r²SCAN+rVV10 predicts that tetragonal ThSbF in I4₁md has a density of 9.03 g/cc, an energy above the convex hull of competing phases of 43 meV per atom, an atomization energy per atom of 5.81 eV per atom and a N(E_F) of 0.02 per eV per atom.
r²SCAN+rVV10 gives monoclinic AgCuGa₂Te₂Se₂ in C2 a density of 5.86 g/cc, an energy above the convex hull of competing phases of 34 meV per atom and an atomization energy per atom of 3.37 eV per atom.
DFT (r2SCAN) predicts that Zr4Zn12H in C2/m has a density of 7.38 g/cc, an atomization energy per atom of 2.80 eV per atom and a N(E_F) of 0.332 per eV per atom.
DFT (r2SCAN) gives Mn4FeGa in C2/m a density of 7.17 g/cc, an energy above the convex hull of competing phases of 4 meV per atom, an atomization energy per atom of 3.51 eV per atom and a N(E_F) of 0.40 per eV per atom.
DFT (r2SCAN) gives orthorhombic PbGeO₄ in Pbcn a density of 8.27 g/cc, an energy above the convex hull of competing phases of -12 meV per atom and an atomization energy per atom of 4.42 eV per atom.
DFT (r2SCAN) gives Cd3SiO5 in P42/mcm a density of 6.34 g/cc, an energy above the convex hull of competing phases of 108 meV per atom and an atomization energy per atom of 4.24 eV per atom.
DFT (r2SCAN) gives Cs20Li2Cu8GeNb8MoTe40 in C2 a density of 4.67 g/cc, an energy above the convex hull of competing phases of 13 meV per atom and an atomization energy per atom of 3.34 eV per atom.
DFT (r2SCAN) gives monoclinic BaSrCu₄Te₄ in P2₁/m a density of 6.51 g/cc, an energy above the convex hull of competing phases of 48 meV per atom and an atomization energy per atom of 3.68 eV per atom.
r²SCAN+rVV10 gives orthorhombic Sr₄(CN₂)N₂ in Pnma a density of 4.20 g/cc, an energy above the convex hull of competing phases of -12 meV per atom and an atomization energy per atom of 4.75 eV per atom.
r²SCAN+rVV10 gives Zn3OF4 in Cmcm a density of 4.88 g/cc, an energy above the convex hull of competing phases of 61 meV per atom and an atomization energy per atom of 3.72 eV per atom.
DFT (PBEsol) predicts that LaZn2Ga4 in P-4m2 has a density of 6.68 g/cc, an energy above the convex hull of competing phases of 101 meV per atom and a N(E_F) of 0.44 per eV per atom.
DFT (r2SCAN) predicts that tetragonal AuSbP₂ in I4̄2d has a density of 6.63 g/cc, an energy above the convex hull of competing phases of 243 meV per atom, an atomization energy per atom of 3.04 eV per atom and a N(E_F) of 0.12 per eV per atom.
DFT (r2SCAN) gives GaCrSiO5 in Pnma a density of 4.25 g/cc, an energy above the convex hull of competing phases of 24 meV per atom and an atomization energy per atom of 5.67 eV per atom.
DFT (r2SCAN) gives monoclinic Li₇Ru₆O₁₈ in C2/m a density of 4.76 g/cc, an energy above the convex hull of competing phases of 26 meV per atom and an atomization energy per atom of 4.73 eV per atom.
DFT (PBEsol) gives hexagonal Hf₆Sn₃C₄ in P6₃/mmc a density of 11.62 g/cc, an energy above the convex hull of competing phases of 20 meV per atom and a N(E_F) of 0.30 per eV per atom.
r²SCAN+rVV10 gives α-BaZn₂As₂ in Pnma a density of 6.09 g/cc, an energy above the convex hull of competing phases of -121 meV per atom and an atomization energy per atom of 3.19 eV per atom.
DFT (r2SCAN) gives monoclinic LiBeAl₃Si₃₃C₃₆ in Cm a density of 3.18 g/cc, an energy above the convex hull of competing phases of 48 meV per atom and an atomization energy per atom of 6.25 eV per atom.
r²SCAN+rVV10 gives orthorhombic LiZnScO₃ in Pnma a density of 4.69 g/cc, an energy above the convex hull of competing phases of 45 meV per atom and an atomization energy per atom of 5.37 eV per atom.
DFT (r2SCAN) gives monoclinic LaWSbO₆ in P2₁/c a density of 6.61 g/cc, an energy above the convex hull of competing phases of 86 meV per atom and an atomization energy per atom of 6.00 eV per atom.
DFT (r2SCAN) gives triclinic dimanganese boride in P1̄ a density of 6.27 g/cc, an energy above the convex hull of competing phases of 90 meV per atom, an atomization energy per atom of 4.44 eV per atom and a N(E_F) of 0.44 per eV per atom. In experiments on Mn2B (CuAl2 type, I4/mcm), the density is 7.19 g/cm³ (X-ray density, X-ray diffraction).
DFT (r2SCAN) predicts that YHf2WRe5 in C2221 has a density of 16.18 g/cc, an energy above the convex hull of competing phases of 22 meV per atom, an atomization energy per atom of 7.26 eV per atom and a N(E_F) of 0.70 per eV per atom.
DFT (r2SCAN) gives hexagonal YThCu₆Be₄ in P6/mmm a density of 7.48 g/cc, an energy above the convex hull of competing phases of 36 meV per atom, an atomization energy per atom of 4.20 eV per atom and a N(E_F) of 0.44 per eV per atom.
r²SCAN+rVV10 gives tetragonal TiV₂MoO₁₀ in P4/n a density of 3.88 g/cc, an energy above the convex hull of competing phases of 40 meV per atom and an atomization energy per atom of 6.06 eV per atom.
DFT (r2SCAN) predicts that monoclinic HfSnO₄ in P2/c has a density of 8.27 g/cc, an energy above the convex hull of competing phases of 29 meV per atom and an atomization energy per atom of 6.30 eV per atom.